DFT results

According to PBEsol, Te substituting for Ta in MgTa2O6 in P42/mnm (1 in 8) has a unit cell dimension a of 4.730 Å, a c-axis lattice parameter of 9.235 Å, an average distance from the dopant site to its 6 nearest neighbors of 2.040 Å and a relative change in volume per atom of 0.646 %.
At the r2SCAN level, a (10-10) slab of FeAl$_{6}$Ge$_{2}$ in #189 (17.5 Å film) shows an E$_{surf}$ of 0.69 J/m^2.
According to vdW-DF3-opt1, Ti$_{5}$In$_{2}$Sn in #139 has a density of states N(E) averaged over approximately E$_{F}$ ± 0.4 eV of 1.078 states/eV per atom.
According to r²SCAN+D3(BJ)-ATM, Pd substituting for In in h-yttrium indium oxide (1 in 6) has a net magnetic moment of the simulation cell (spin only) of 1 Bohr magnetons and a largest atomic spin magnetic moment of 0.574 Bohr magnetons.
At the HSE06 level, a (0 1 0) slab of RbKSe$_{5}$ in #8 (8.4 Å film) shows a mean nearest-neighbour distance of 2.648 Å, a film thickness (nucleus to nucleus) of 7.783 Å and a shortest interatomic distance of 2.329 Å.
At the r2SCAN level, a (0 0 1) slab of orthorhombic lanthanum yttrium oxide in #62 (5.8 Å film) shows an electron affinity χ of 1.89 eV.
At the PBEsol level, a (10-10) film of TaMoFe4 (about 8 Å thick, with Co for the outermost Fe) shows a work function φ of 4.44 eV.
At the HISS level, a (1 1 0) slab of BaCuAs in #109 (9.4 Å film) (remark: doubtful: it includes the strain energy of another functional's geometry) shows an E$_{surf}$ of 0.59 J/m^2.
According to HISS, a (1 0 1) slab of Y$_{3}$Ni$_{2}$Zn in #123 (12.9 Å film) has a density of states N(E) averaged over approximately E$_{F}$ ± 0.2 eV of 0.506 states/eV per atom.
At the HISS level, a neutral La vacancy in ordered LaCuGe$_{0.5}$Sn$_{0.5}$ in #187 (24-atom cell) (remark: doubtful) shows a density of states N(E) averaged over approximately E$_{F}$ ± 0.4 eV of 0.374 states/eV per atom.
At the HSE06 level, a (10-11) slab of Ba$_{4}$Au$_{3}$ in #166 (9.4 Å film) shows a density of states N(E) averaged over approximately E$_{F}$ ± 0.2 eV of 0.818 states/eV per atom.
At the HSE06 level, Ge5Si in P21/m shows a minimum pair distance r$_{min}$ (H atoms omitted) of 2.403 Å.
According to r²SCAN+rVV10, a neutral Mg vacancy (next to 12 Co and 4 Mg) in Mg$_{3}$HfCo$_{8}$ in #156 (36-atom cell) (remark: doubtful) has a net magnetic moment of the simulation cell (spin only) of 36.14 Bohr magnetons.
At the PBEsol+DMFT level, S substituting for Te in Pd$_{2}$Te$_{3}$ in #167 (1 in 18) shows a largest paramagnetic-state d-shell local moment at long times of 0.035 Bohr magnetons and a largest instantaneous d-electron local moment of 0.808 Bohr magnetons.
At the PBEsol level, Rb$_{2}$ZrSb$_{2}$ in #72 shows an electron band mass of 1.95 m0.
According to HSE06, a neutral Ca vacancy in Ca$_{2}$SnS$_{4}$ in #55 (28-atom cell) has a theoretical widest DOS gap near the Fermi level E$_{F}$ of 1.148 eV, a theoretical E$_{gap}$ (HOMO-LUMO) of 0.000 eV, a net magnetic moment of the simulation cell (spin only) of 1.999 Bohr magnetons and a largest atomic spin magnetic moment of 0.212 Bohr magnetons. Experimentally, undoped Ca2SnS4 (orthorhombic) has a band gap of 2.32 eV.
At the r2SCAN level, Se substituting for N in K$_{2}$NiPbN$_{6}$O$_{12}$ in #202 (1 in 12) shows a theoretical widest DOS gap near the Fermi level E$_{F}$ of 1.005 eV and a theoretical E$_{gap}$ (HOMO-LUMO) of 1.005 eV.
According to PBEsol, a (1 0 0) slab of ordered Ba$_{0.5}$Sr$_{0.5}$RuO$_{3}$ in #121 (5.6 Å film) (remark: doubtful) has an E$_{surf}$ of 1.04 J/m^2.
According to PET-OMat-S+D3(BJ) (machine-learned potential), TeAsCl in #186 has a bulk modulus B$_{0}$ of 28 GPa.
According to r2SCAN, Hg substituting for Au in YRhAuAg in #47 (1 in 8) (remark: doubtful) has a density of states N(E) averaged over approximately E$_{F}$ ± 0.4 eV of 0.295 states/eV per atom.
At the HISS level, Li substituting for Co in MnCo$_{2}$Sn in #225 (25% Li) shows a density of states N(E) averaged over approximately E$_{F}$ ± 0.4 eV of 0.291 states/eV per atom, a spin polarization near E$_{F}$ of -39.76 %, a net magnetic moment of the simulation cell (spin only) of 14.06 Bohr magnetons and a largest atomic spin magnetic moment of 4.336 Bohr magnetons.
According to HSE06, K$_{6}$InTe$_{4}$Cl in #186 has a theoretical widest DOS gap near the Fermi level E$_{F}$ of 2.855 eV and a theoretical E$_{gap}$ (HOMO-LUMO) of 2.855 eV.
According to PET-MAD-S 1.6 (machine-learned potential), a (1 0 0) slab of SrRu$_{2}$SiP in #107 (8.2 Å film) has an E$_{surf}$ of 1.79 J/m^2.
According to r2SCAN, a (100) slab of SrZn$_{2}$Al$_{2}$ (about 8 Å thick (on the ordered crystal's own axes), with Ga for the outermost Al) (remark: doubtful) has a density of states N(E) averaged over approximately E$_{F}$ ± 0.2 eV of 0.434 states/eV per atom.
At the HISS+SOC level, a sheet of Ga3TeSeS (remark: doubtful) shows an electron affinity χ of 3.31 eV.
According to PBEsol, PbGeSi$_{7}$C in #6 has a cell volume per atom of 19.9 Å³/atom.
According to SevenNet-l3i5 (machine-learned potential), Al$_{2}$Ga$_{2}$N$_{3}$P in #6 has a bulk modulus B$_{0}$ of 124 GPa.
At the PBEsol level, the (10-10) surface of Y3MnAl3Si2 in P-62m (5.9 Å film) (remark: not the ground state) shows a net magnetic moment μ of 0.32 μB/atom.
According to HSE06, La2ScFeO6 in P-1 (remark: not the ground state) has a theoretical widest DOS gap near the Fermi level E$_{F}$ of 3.374 eV, a theoretical E$_{gap}$ (HOMO-LUMO) of 3.374 eV and a largest atomic spin magnetic moment of 4.170 Bohr magnetons.
At the r2SCAN level, Co substituting for Ir in CrIrGa2 in Fm-3m (1 in 8) shows a density of states N(E) averaged over approximately E$_{F}$ ± 0.4 eV of 0.349 states/eV per atom, a spin polarization near E$_{F}$ of 45.89 %, a net magnetic moment of the simulation cell (spin only) of 26.88 Bohr magnetons and a largest atomic spin magnetic moment of 3.334 Bohr magnetons.
According to r2SCAN, SnGe$_{5}$Si$_{5}$C in #8 has an enthalpy of formation of 0.28 eV/atom.
According to HLE17, a (0 1 0) slab of BaHOBr in #62 (10.8 Å film) has a VBM depth below vacuum of 7.09 eV.